Calculated properties

Co₇Ti₃ [C2/m], pressure: 2.5 GPa
functional: r2SCAN
atomic volume: 11.3 A^3/atom